Computed values

## AlSiNSeF₂ [Cc]
r2SCAN+rVV10 results
density: 3.45 g/cc
energy relative to the most stable decomposition products: 101 meV atom⁻¹
cohesive energy Ec: 5.20 eV per atom

## Ca2Fe2TaN5 [P21/c]
DFT-r2SCAN results
magnetization M: 0.00 μB/atom

## BeCN₂ [Cmc2₁]
DFT-r2SCAN results
magnetization M: 0.00 μB/atom

## RhAl₃O₆ [R3]
DFT-r2SCAN results
incompressibility: 251 GPa